Computed values

BiPd (P63/mmc), (10-10) face, 11.1 Å film / DFT (PBEsol) / vacuum work function 4.27 eV